compound & symmetry & case & functional & remark & result \\
\hline
SnHfS4 & C2/m & - & rev-vdW-DF2 & doubtful: the gap is so narrow that the bands may be crossed or inverted & theoretical lowest direct band-gap energy E_dir 0.695 eV \\
ZrTi2Pt3Si3 & P3m1 & -2% biaxial strain in the (0001) plane & HSE & - & theoretical lowest direct band-gap energy E_dir 2.260 eV; hole effective mass mh* harmonically averaged over directions 0.609 m_e; energy difference ΔE with respect to the unstrained lattice 15.43 meV/atom; direction-averaged in-plane stress σip (positive for tension) -7.085 GPa \\